Simulation summary

Within r2SCAN, Nb4W (C2/m, #12) is found to have an avg. NN distance at the Nb site (8 neighbors) of 2.836 Å.

Within r2SCAN, Mo2NbTa (C2/m, #12) is found to have an avg. NN distance at the Nb site (8 neighbors) of 2.788 Å.

NbW2Ta (Pm, #6) was studied in r2SCAN, where its avg. NN distance at the Nb site (8 neighbors) equals 2.799 Å.